With Boltzmann equation in r2SCAN, with Ba's mass set to 24, we obtain for K2NiF4-type Ba2SnO4 (temperature: 300, mass of: Ba, mass: 24.0) a relative coherence contribution to the lattice thermal conductivity at room temperature (BTE, r2SCAN, one element's mass changed) of 3.76 %, a r2SCAN BTE 4ph share of heat-carrying phonon scattering at room temperature with mass substitution on one element of 8.8 %, a Λ50 at room temperature (phonon BTE, r2SCAN, mass of one element changed) of 32.1 nm, an a-axis lattice thermal conductivity κ_lat at room temperature with mass substitution on one element (r2SCAN, phonon BTE) of 9.82 W/m·K, a phonon thermal conductivity along the b axis at room temperature from r²SCAN Boltzmann transport calculations with the mass of one atomic species modified of 9.82 W/m·K and a r²SCAN Boltzmann transport lattice thermal conductivity κ_lat along c at room temperature with an artificial mass for one element of 6.41 W/m·K.
With Boltzmann equation in r2SCAN+rVV10, with Li's mass set to 2, we obtain for Li2MgH4 in Pbam (temperature: 300, mass of: Li, mass: 2.0) a relative coherence contribution to the lattice thermal conductivity at room temperature (BTE, r2SCAN, one element's mass changed) of 5.06 %, a r2SCAN BTE 4ph share of heat-carrying phonon scattering at room temperature with mass substitution on one element of 8.3 %, a Λ50 at room temperature (phonon BTE, r2SCAN, mass of one element changed) of 24.6 nm, an a-axis lattice thermal conductivity κ_lat at room temperature with mass substitution on one element (r2SCAN, phonon BTE) of 7.49 W/m·K, a phonon thermal conductivity along the b axis at room temperature from r²SCAN Boltzmann transport calculations with the mass of one atomic species modified of 7.90 W/m·K and a r²SCAN Boltzmann transport lattice thermal conductivity κ_lat along c at room temperature with an artificial mass for one element of 15.01 W/m·K.
Calculations on HgIn4P4S in R3m (temperature: 300, mass of: Hg, mass: 114.8) with Boltzmann equation in r2SCAN, with Hg's mass set to 114.8 yield a relative coherence contribution to the lattice thermal conductivity at room temperature (BTE, r2SCAN, one element's mass changed) of 1.60 %, a r2SCAN BTE 4ph share of heat-carrying phonon scattering at room temperature with mass substitution on one element of 26.5 %, a Λ50 at room temperature (phonon BTE, r2SCAN, mass of one element changed) of 32.1 nm, an a-axis lattice thermal conductivity κ_lat at room temperature with mass substitution on one element (r2SCAN, phonon BTE) of 6.34 W/m·K, a phonon thermal conductivity along the b axis at room temperature from r²SCAN Boltzmann transport calculations with the mass of one atomic species modified of 6.34 W/m·K and a r²SCAN Boltzmann transport lattice thermal conductivity κ_lat along c at room temperature with an artificial mass for one element of 2.15 W/m·K.
Calculations on Ca2TiSnSi2O10 in P-1 (temperature: 300, mass of: Ca, mass: 20.0) with Boltzmann equation in r2SCAN, with Ca's mass set to 20 yield a relative coherence contribution to the lattice thermal conductivity at room temperature (BTE, r2SCAN, one element's mass changed) of 21.00 %, a r2SCAN BTE 4ph share of heat-carrying phonon scattering at room temperature with mass substitution on one element of 21.0 %, a Λ50 at room temperature (phonon BTE, r2SCAN, mass of one element changed) of 14.8 nm, an a-axis lattice thermal conductivity κ_lat at room temperature with mass substitution on one element (r2SCAN, phonon BTE) of 2.84 W/m·K, a phonon thermal conductivity along the b axis at room temperature from r²SCAN Boltzmann transport calculations with the mass of one atomic species modified of 3.31 W/m·K and a r²SCAN Boltzmann transport lattice thermal conductivity κ_lat along c at room temperature with an artificial mass for one element of 2.53 W/m·K.
Calculations on MgZnS2 in P-4m2, no. 115 (temperature: 300, mass of: Zn, mass: 24.3) with Boltzmann equation in r2SCAN, with Zn's mass set to 24.3 yield a relative coherence contribution to the lattice thermal conductivity at room temperature (BTE, r2SCAN, one element's mass changed) of 0.31 %, a r2SCAN BTE 4ph share of heat-carrying phonon scattering at room temperature with mass substitution on one element of 13.0 %, a Λ50 at room temperature (phonon BTE, r2SCAN, mass of one element changed) of 77.4 nm, an a-axis lattice thermal conductivity κ_lat at room temperature with mass substitution on one element (r2SCAN, phonon BTE) of 35.74 W/m·K, a phonon thermal conductivity along the b axis at room temperature from r²SCAN Boltzmann transport calculations with the mass of one atomic species modified of 35.74 W/m·K and a r²SCAN Boltzmann transport lattice thermal conductivity κ_lat along c at room temperature with an artificial mass for one element of 31.44 W/m·K.
Calculations on Sb2OSe2 in C2/m, no. 12 (temperature: 300, mass of: O, mass: 79.0) with Boltzmann equation in r2SCAN+rVV10, with O's mass set to 79 yield a relative coherence contribution to the lattice thermal conductivity at room temperature (BTE, r2SCAN, one element's mass changed) of 11.70 %, a r2SCAN BTE 4ph share of heat-carrying phonon scattering at room temperature with mass substitution on one element of 12.9 %, a Λ50 at room temperature (phonon BTE, r2SCAN, mass of one element changed) of 17.4 nm, an a-axis lattice thermal conductivity κ_lat at room temperature with mass substitution on one element (r2SCAN, phonon BTE) of 0.87 W/m·K, a phonon thermal conductivity along the b axis at room temperature from r²SCAN Boltzmann transport calculations with the mass of one atomic species modified of 3.33 W/m·K and a r²SCAN Boltzmann transport lattice thermal conductivity κ_lat along c at room temperature with an artificial mass for one element of 1.01 W/m·K.
With Boltzmann equation in r2SCAN, with Ba's mass set to 40, we obtain for BaLa2O4 in Pnma, no. 62 (temperature: 300, mass of: Ba, mass: 40.0) a relative coherence contribution to the lattice thermal conductivity at room temperature (BTE, r2SCAN, one element's mass changed) of 22.78 %, a r2SCAN BTE 4ph share of heat-carrying phonon scattering at room temperature with mass substitution on one element of 15.6 %, a Λ50 at room temperature (phonon BTE, r2SCAN, mass of one element changed) of 12.3 nm, an a-axis lattice thermal conductivity κ_lat at room temperature with mass substitution on one element (r2SCAN, phonon BTE) of 1.49 W/m·K, a phonon thermal conductivity along the b axis at room temperature from r²SCAN Boltzmann transport calculations with the mass of one atomic species modified of 3.14 W/m·K and a r²SCAN Boltzmann transport lattice thermal conductivity κ_lat along c at room temperature with an artificial mass for one element of 1.43 W/m·K.
Calculations on MgZn4Te5 in I-4, no. 82 (temperature: 300, mass of: Mg, mass: 65.4) with Boltzmann equation in r2SCAN+rVV10, with Mg's mass set to 65.4 yield a relative coherence contribution to the lattice thermal conductivity at room temperature (BTE, r2SCAN, one element's mass changed) of 1.07 %, a r2SCAN BTE 4ph share of heat-carrying phonon scattering at room temperature with mass substitution on one element of 20.1 %, a Λ50 at room temperature (phonon BTE, r2SCAN, mass of one element changed) of 396.8 nm, an a-axis lattice thermal conductivity κ_lat at room temperature with mass substitution on one element (r2SCAN, phonon BTE) of 13.42 W/m·K, a phonon thermal conductivity along the b axis at room temperature from r²SCAN Boltzmann transport calculations with the mass of one atomic species modified of 13.42 W/m·K and a r²SCAN Boltzmann transport lattice thermal conductivity κ_lat along c at room temperature with an artificial mass for one element of 13.20 W/m·K.
With Boltzmann equation in r2SCAN, with Au's mass set to 107.9, we obtain for Au2GaAlO4 in P-3m1 (temperature: 300, mass of: Au, mass: 107.9) a relative coherence contribution to the lattice thermal conductivity at room temperature (BTE, r2SCAN, one element's mass changed) of 1.00 %, a r2SCAN BTE 4ph share of heat-carrying phonon scattering at room temperature with mass substitution on one element of 10.0 %, a Λ50 at room temperature (phonon BTE, r2SCAN, mass of one element changed) of 44.9 nm, an a-axis lattice thermal conductivity κ_lat at room temperature with mass substitution on one element (r2SCAN, phonon BTE) of 26.46 W/m·K, a phonon thermal conductivity along the b axis at room temperature from r²SCAN Boltzmann transport calculations with the mass of one atomic species modified of 26.46 W/m·K and a r²SCAN Boltzmann transport lattice thermal conductivity κ_lat along c at room temperature with an artificial mass for one element of 26.44 W/m·K.
With Boltzmann equation in r2SCAN+rVV10, with Se's mass set to 32.1, we obtain for Mo2SeS3 in P2_1/m, no. 11 (temperature: 300, mass of: Se, mass: 32.1) a relative coherence contribution to the lattice thermal conductivity at room temperature (BTE, r2SCAN, one element's mass changed) of 0.17 %, a r2SCAN BTE 4ph share of heat-carrying phonon scattering at room temperature with mass substitution on one element of 2.3 %, a Λ50 at room temperature (phonon BTE, r2SCAN, mass of one element changed) of 146.7 nm, an a-axis lattice thermal conductivity κ_lat at room temperature with mass substitution on one element (r2SCAN, phonon BTE) of 80.34 W/m·K, a phonon thermal conductivity along the b axis at room temperature from r²SCAN Boltzmann transport calculations with the mass of one atomic species modified of 92.21 W/m·K and a r²SCAN Boltzmann transport lattice thermal conductivity κ_lat along c at room temperature with an artificial mass for one element of 3.09 W/m·K.
Calculations on Mg4TeSe3 in Pmn2_1, no. 31 (temperature: 300, mass of: Mg, mass: 112.4) with Boltzmann equation in r2SCAN+rVV10, with Mg's mass set to 112.4 yield a relative coherence contribution to the lattice thermal conductivity at room temperature (BTE, r2SCAN, one element's mass changed) of 2.21 %, a r2SCAN BTE 4ph share of heat-carrying phonon scattering at room temperature with mass substitution on one element of 12.7 %, a Λ50 at room temperature (phonon BTE, r2SCAN, mass of one element changed) of 108.4 nm, an a-axis lattice thermal conductivity κ_lat at room temperature with mass substitution on one element (r2SCAN, phonon BTE) of 6.47 W/m·K, a phonon thermal conductivity along the b axis at room temperature from r²SCAN Boltzmann transport calculations with the mass of one atomic species modified of 6.38 W/m·K and a r²SCAN Boltzmann transport lattice thermal conductivity κ_lat along c at room temperature with an artificial mass for one element of 6.94 W/m·K.
With Boltzmann equation in r2SCAN, with Sn's mass set to 72.6, we obtain for CdSnAsP in I2_12_12_1, no. 24 (temperature: 300, mass of: Sn, mass: 72.6) a relative coherence contribution to the lattice thermal conductivity at room temperature (BTE, r2SCAN, one element's mass changed) of 0.71 %, a r2SCAN BTE 4ph share of heat-carrying phonon scattering at room temperature with mass substitution on one element of 13.0 %, a Λ50 at room temperature (phonon BTE, r2SCAN, mass of one element changed) of 259.8 nm, an a-axis lattice thermal conductivity κ_lat at room temperature with mass substitution on one element (r2SCAN, phonon BTE) of 8.24 W/m·K, a phonon thermal conductivity along the b axis at room temperature from r²SCAN Boltzmann transport calculations with the mass of one atomic species modified of 8.43 W/m·K and a r²SCAN Boltzmann transport lattice thermal conductivity κ_lat along c at room temperature with an artificial mass for one element of 8.05 W/m·K.
With Boltzmann equation in r2SCAN, with Li's mass set to 107.9, we obtain for chalcopyrite LiAlTe2 (temperature: 300, mass of: Li, mass: 107.9) a relative coherence contribution to the lattice thermal conductivity at room temperature (BTE, r2SCAN, one element's mass changed) of 2.65 %, a r2SCAN BTE 4ph share of heat-carrying phonon scattering at room temperature with mass substitution on one element of 12.7 %, a Λ50 at room temperature (phonon BTE, r2SCAN, mass of one element changed) of 110.8 nm, an a-axis lattice thermal conductivity κ_lat at room temperature with mass substitution on one element (r2SCAN, phonon BTE) of 2.66 W/m·K, a phonon thermal conductivity along the b axis at room temperature from r²SCAN Boltzmann transport calculations with the mass of one atomic species modified of 2.66 W/m·K and a r²SCAN Boltzmann transport lattice thermal conductivity κ_lat along c at room temperature with an artificial mass for one element of 3.04 W/m·K.
With Boltzmann equation in r2SCAN, with Cd's mass set to 200.6, we obtain for Cd4Se3S in R3m, no. 160 (temperature: 300, mass of: Cd, mass: 200.6) a relative coherence contribution to the lattice thermal conductivity at room temperature (BTE, r2SCAN, one element's mass changed) of 2.16 %, a r2SCAN BTE 4ph share of heat-carrying phonon scattering at room temperature with mass substitution on one element of 44.3 %, a Λ50 at room temperature (phonon BTE, r2SCAN, mass of one element changed) of 101.3 nm, an a-axis lattice thermal conductivity κ_lat at room temperature with mass substitution on one element (r2SCAN, phonon BTE) of 5.24 W/m·K, a phonon thermal conductivity along the b axis at room temperature from r²SCAN Boltzmann transport calculations with the mass of one atomic species modified of 5.24 W/m·K and a r²SCAN Boltzmann transport lattice thermal conductivity κ_lat along c at room temperature with an artificial mass for one element of 5.31 W/m·K.
Calculations on iridarsenite (IrAs2) in P2_1/c, no. 14 (temperature: 300, mass of: Ir, mass: 74.9) with Boltzmann equation in r2SCAN, with Ir's mass set to 74.9 yield a relative coherence contribution to the lattice thermal conductivity at room temperature (BTE, r2SCAN, one element's mass changed) of 0.25 %, a r2SCAN BTE 4ph share of heat-carrying phonon scattering at room temperature with mass substitution on one element of 4.2 %, a Λ50 at room temperature (phonon BTE, r2SCAN, mass of one element changed) of 105.3 nm, an a-axis lattice thermal conductivity κ_lat at room temperature with mass substitution on one element (r2SCAN, phonon BTE) of 38.72 W/m·K, a phonon thermal conductivity along the b axis at room temperature from r²SCAN Boltzmann transport calculations with the mass of one atomic species modified of 43.88 W/m·K and a r²SCAN Boltzmann transport lattice thermal conductivity κ_lat along c at room temperature with an artificial mass for one element of 42.16 W/m·K.
Calculations on Sr4Ta2O9 in P-3c1, no. 165 (temperature: 300, mass of: Sr, mass: 24.3) with Boltzmann equation in r2SCAN, with Sr's mass set to 24.3 yield a relative coherence contribution to the lattice thermal conductivity at room temperature (BTE, r2SCAN, one element's mass changed) of 25.81 %, a r2SCAN BTE 4ph share of heat-carrying phonon scattering at room temperature with mass substitution on one element of 6.3 %, a Λ50 at room temperature (phonon BTE, r2SCAN, mass of one element changed) of 9.1 nm, an a-axis lattice thermal conductivity κ_lat at room temperature with mass substitution on one element (r2SCAN, phonon BTE) of 2.61 W/m·K, a phonon thermal conductivity along the b axis at room temperature from r²SCAN Boltzmann transport calculations with the mass of one atomic species modified of 2.61 W/m·K and a r²SCAN Boltzmann transport lattice thermal conductivity κ_lat along c at room temperature with an artificial mass for one element of 2.89 W/m·K.
Calculations on SrSbO2Cl in Cmcm, no. 63 (temperature: 300, mass of: Sr, mass: 207.2) with Boltzmann equation in r2SCAN+rVV10, with Sr's mass set to 207.2 yield a relative coherence contribution to the lattice thermal conductivity at room temperature (BTE, r2SCAN, one element's mass changed) of 2.89 %, a r2SCAN BTE 4ph share of heat-carrying phonon scattering at room temperature with mass substitution on one element of 7.2 %, a Λ50 at room temperature (phonon BTE, r2SCAN, mass of one element changed) of 18.0 nm, an a-axis lattice thermal conductivity κ_lat at room temperature with mass substitution on one element (r2SCAN, phonon BTE) of 3.12 W/m·K, a phonon thermal conductivity along the b axis at room temperature from r²SCAN Boltzmann transport calculations with the mass of one atomic species modified of 1.74 W/m·K and a r²SCAN Boltzmann transport lattice thermal conductivity κ_lat along c at room temperature with an artificial mass for one element of 7.05 W/m·K.
With Boltzmann equation in r2SCAN, with Ag's mass set to 63.5, we obtain for stannite-type Ag2ZnSnS4 (temperature: 300, mass of: Ag, mass: 63.5) a relative coherence contribution to the lattice thermal conductivity at room temperature (BTE, r2SCAN, one element's mass changed) of 10.65 %, a r2SCAN BTE 4ph share of heat-carrying phonon scattering at room temperature with mass substitution on one element of 34.6 %, a Λ50 at room temperature (phonon BTE, r2SCAN, mass of one element changed) of 16.4 nm, an a-axis lattice thermal conductivity κ_lat at room temperature with mass substitution on one element (r2SCAN, phonon BTE) of 1.70 W/m·K, a phonon thermal conductivity along the b axis at room temperature from r²SCAN Boltzmann transport calculations with the mass of one atomic species modified of 1.70 W/m·K and a r²SCAN Boltzmann transport lattice thermal conductivity κ_lat along c at room temperature with an artificial mass for one element of 1.16 W/m·K.
With Boltzmann equation in r2SCAN, with Pt's mass set to 24.3, we obtain for MgZnPtO4 in P4122 (temperature: 300, grain: 20, mass of: Pt, mass: 24.3) a relative coherence contribution to the lattice thermal conductivity at room temperature (BTE, r2SCAN, one element's mass changed) of 2.07 %, a r2SCAN BTE 4ph share of heat-carrying phonon scattering at room temperature with mass substitution on one element of 3.3 %, a Λ50 at room temperature (phonon BTE, r2SCAN, mass of one element changed) of 178.0 nm, an a-axis lattice thermal conductivity κ_lat at room temperature with mass substitution on one element (r2SCAN, phonon BTE) of 22.78 W/m·K, a phonon thermal conductivity along the b axis at room temperature from r²SCAN Boltzmann transport calculations with the mass of one atomic species modified of 22.78 W/m·K and a r²SCAN Boltzmann transport lattice thermal conductivity κ_lat along c at room temperature with an artificial mass for one element of 24.69 W/m·K.
With Boltzmann equation in r2SCAN+rVV10, with S's mass set to 79, we obtain for hexagonal ZnIn2S4 in P-3m1, no. 164 (temperature: 300, mass of: S, mass: 79.0) a relative coherence contribution to the lattice thermal conductivity at room temperature (BTE, r2SCAN, one element's mass changed) of 4.08 %, a r2SCAN BTE 4ph share of heat-carrying phonon scattering at room temperature with mass substitution on one element of 13.0 %, a Λ50 at room temperature (phonon BTE, r2SCAN, mass of one element changed) of 25.4 nm, an a-axis lattice thermal conductivity κ_lat at room temperature with mass substitution on one element (r2SCAN, phonon BTE) of 4.88 W/m·K, a phonon thermal conductivity along the b axis at room temperature from r²SCAN Boltzmann transport calculations with the mass of one atomic species modified of 4.88 W/m·K and a r²SCAN Boltzmann transport lattice thermal conductivity κ_lat along c at room temperature with an artificial mass for one element of 0.66 W/m·K.
With Boltzmann equation in r2SCAN, with Th's mass set to 91, we obtain for Th3PN3 in R3m (temperature: 300, mass of: Th, mass: 91.0) a relative coherence contribution to the lattice thermal conductivity at room temperature (BTE, r2SCAN, one element's mass changed) of 1.86 %, a r2SCAN BTE 4ph share of heat-carrying phonon scattering at room temperature with mass substitution on one element of 4.5 %, a Λ50 at room temperature (phonon BTE, r2SCAN, mass of one element changed) of 49.9 nm, an a-axis lattice thermal conductivity κ_lat at room temperature with mass substitution on one element (r2SCAN, phonon BTE) of 10.69 W/m·K, a phonon thermal conductivity along the b axis at room temperature from r²SCAN Boltzmann transport calculations with the mass of one atomic species modified of 10.69 W/m·K and a r²SCAN Boltzmann transport lattice thermal conductivity κ_lat along c at room temperature with an artificial mass for one element of 6.61 W/m·K.
Calculations on RaSrMgP2 in Cmc2_1, no. 36 (temperature: 300, mass of: Ra, mass: 137.3) with Boltzmann equation in r2SCAN+rVV10, with Ra's mass set to 137.3 yield a relative coherence contribution to the lattice thermal conductivity at room temperature (BTE, r2SCAN, one element's mass changed) of 4.51 %, a r2SCAN BTE 4ph share of heat-carrying phonon scattering at room temperature with mass substitution on one element of 5.1 %, a Λ50 at room temperature (phonon BTE, r2SCAN, mass of one element changed) of 27.8 nm, an a-axis lattice thermal conductivity κ_lat at room temperature with mass substitution on one element (r2SCAN, phonon BTE) of 3.60 W/m·K, a phonon thermal conductivity along the b axis at room temperature from r²SCAN Boltzmann transport calculations with the mass of one atomic species modified of 1.40 W/m·K and a r²SCAN Boltzmann transport lattice thermal conductivity κ_lat along c at room temperature with an artificial mass for one element of 2.47 W/m·K.
With Boltzmann equation in r2SCAN, with Cd's mass set to 24.3, we obtain for CdPt3O6 in Cmmm, no. 65 (temperature: 300, mass of: Cd, mass: 24.3) a relative coherence contribution to the lattice thermal conductivity at room temperature (BTE, r2SCAN, one element's mass changed) of 0.33 %, a r2SCAN BTE 4ph share of heat-carrying phonon scattering at room temperature with mass substitution on one element of 3.7 %, a Λ50 at room temperature (phonon BTE, r2SCAN, mass of one element changed) of 158.7 nm, an a-axis lattice thermal conductivity κ_lat at room temperature with mass substitution on one element (r2SCAN, phonon BTE) of 49.86 W/m·K, a phonon thermal conductivity along the b axis at room temperature from r²SCAN Boltzmann transport calculations with the mass of one atomic species modified of 38.14 W/m·K and a r²SCAN Boltzmann transport lattice thermal conductivity κ_lat along c at room temperature with an artificial mass for one element of 60.72 W/m·K.
Calculations on ZnSc2Se4 spinel (temperature: 300, mass of: Zn, mass: 300.0) with Boltzmann equation in r2SCAN+rVV10, with Zn's mass set to 300 yield a relative coherence contribution to the lattice thermal conductivity at room temperature (BTE, r2SCAN, one element's mass changed) of 4.80 %, a r2SCAN BTE 4ph share of heat-carrying phonon scattering at room temperature with mass substitution on one element of 7.9 %, a Λ50 at room temperature (phonon BTE, r2SCAN, mass of one element changed) of 103.9 nm, an a-axis lattice thermal conductivity κ_lat at room temperature with mass substitution on one element (r2SCAN, phonon BTE) of 4.53 W/m·K, a phonon thermal conductivity along the b axis at room temperature from r²SCAN Boltzmann transport calculations with the mass of one atomic species modified of 4.53 W/m·K and a r²SCAN Boltzmann transport lattice thermal conductivity κ_lat along c at room temperature with an artificial mass for one element of 4.53 W/m·K.